[r²SCAN] magnesium aluminate spinel, silver interstitial: Bader charge of the Ag atom (defect charge +4) = 1.34 e, Bader charge of the Ag atom (defect charge +3) = 1.19 e, Bader charge of the Ag atom (defect charge +2) = 0.88 e, Bader charge of the Ag atom (defect charge +1) = 0.54 e, Bader charge of the Ag atom (defect charge -1) = -0.77 e